Calculated properties

Formula; System; Theory; Remark; Result
N at the (221)[11̄0] Σ9 STGB of fcc Ir; interstitial, 4.51 solute atoms/nm²; PBEsol with spin–orbit coupling + Landauer transport; "the same calculation in r2SCAN missed its lab check on pure metals' clean boundaries; may not be converged"; "segregation-induced change in GB specific resistance 0.093 fΩ m²; AR 0.765 fΩ m²; mean probability of electron backscattering at the interface 58.9 %; G/A (Landauer) 0.7700 ×10¹⁵ S/m²"
fcc Cu Σ13 (510)[001] symmetric tilt GB with Ti at the boundary; on Cu sites, solute coverage 3.07 atoms/nm²; LAK + Landauer transport; "the same calculation in r2SCAN missed its lab check on pure metals' clean boundaries; may not be converged"; "segregation-induced change in GB specific resistance 0.22 fΩ m²; AR 0.335 fΩ m²; mean probability of electron backscattering at the interface 27.4 %; G/A (Landauer) 0.8176 ×10¹⁵ S/m²"
oxygen-containing 86° asymmetric GB with boundary planes (8 9̄ 1 5) and (4 3̄ 1̄ 1̄5) in hcp ruthenium; lowest-energy configuration found, 3.86 solute atoms/nm²; LAK + Landauer transport; "the same calculation in r2SCAN missed its lab check on pure metals' clean boundaries; the solute changed the boundary's structure; a lower structure may exist"; "segregation-induced change in GB specific resistance 0.098 fΩ m²; AR 0.920 fΩ m²; mean probability of electron backscattering into the (8 9̄ 1 5) grain for incidence from that grain 57.4 %; mean probability of electron backscattering into the (4 3̄ 1̄ 1̄5) grain for incidence from that grain 63.0 %; G/A (Landauer) 0.6544 ×10¹⁵ S/m²"
Al solute at the Σ9 (114)[11̄0] STGB in bcc Mo; on Mo sites, solute coverage 2.37 atoms/nm²; LAK + Landauer transport; "the same calculation in r2SCAN missed its lab check on pure metals' clean boundaries; may not be converged"; "segregation-induced change in GB specific resistance -0.026 fΩ m²; AR 0.932 fΩ m²; mean probability of electron backscattering at the interface 52.5 %; G/A (Landauer) 0.5628 ×10¹⁵ S/m²"
Cl substituting for Cu at the (211) twin boundary in θ-CuAl2; 1.36 at/nm² of solute; LAK + Landauer transport; "the same calculation in r2SCAN missed its lab check on pure metals' clean boundaries; may include another fault beside the boundary; may not be converged"; "segregation-induced change in GB specific resistance 0.229 fΩ m²; AR 1.18 fΩ m²; mean probability of electron backscattering at the interface 52.3 %; G/A (Landauer) 0.4446 ×10¹⁵ S/m²"
tantalum on the Sc sublattice at the Σ5 (210)[001] symmetric tilt grain boundary in L1₂-ordered Al₃Sc; 2.68 at/nm² of solute; r²SCAN + Landauer transport; "this method missed its lab check on pure metals' clean boundaries; may not be converged"; "segregation-induced change in GB specific resistance 0.45 fΩ m²; AR 1.99 fΩ m²; mean probability of electron backscattering at the interface 53.4 %; G/A (Landauer) 0.2683 ×10¹⁵ S/m²"
Cu_Ni substitutional defect at the (110) twin boundary of MnP-type NiSi; 2.94 at/nm² of solute; r²SCAN + Landauer transport; "this method missed its lab check on pure metals' clean boundaries; may not be converged"; "segregation-induced change in GB specific resistance -0.12 fΩ m²; AR 1.05 fΩ m²; mean probability of electron backscattering at the interface 38.9 %; G/A (Landauer) 0.3698 ×10¹⁵ S/m²"
Σ7(321)[1̄11] symmetric tilt GB of CsCl-type RuAl with Si replacing Al; 1.0 at/nm² of solute; r²SCAN + Landauer transport; "this method missed its lab check on pure metals' clean boundaries; may not be converged"; "segregation-induced change in GB specific resistance -0.020 fΩ m²; AR 1.10 fΩ m²; mean probability of electron backscattering at the interface 60.0 %; G/A (Landauer) 0.5475 ×10¹⁵ S/m²"
Mo at the Σ5 (210)[001] symmetric tilt grain boundary of Rh (fcc); on Rh sites, solute coverage 1.24 atoms/nm²; LAK + Landauer transport; "the same calculation in r2SCAN missed its lab check on pure metals' clean boundaries; may not be converged"; "segregation-induced change in GB specific resistance 0.050 fΩ m²; AR 0.352 fΩ m²; mean probability of electron backscattering at the interface 45.5 %; G/A (Landauer) 1.294 ×10¹⁵ S/m²"
C54 TiSi₂ (113) twin boundary with Cl substituting for Si; 1.4 solute atoms per nm², with a the shortest axis and c the longest; PBEsol + Landauer transport; "the same calculation in r2SCAN missed its lab check on pure metals' clean boundaries; may not be converged"; "segregation-induced change in GB specific resistance 0.41 fΩ m²; AR 2.07 fΩ m²; mean probability of electron backscattering at the interface 55.4 %; G/A (Landauer) 0.2679 ×10¹⁵ S/m²"